{"compound": "Al39Ti19Zr2", "space_group": "Pmmm", "method": "r²SCAN", "shear modulus [GPa]": 87, "Young's modulus [GPa]": 209}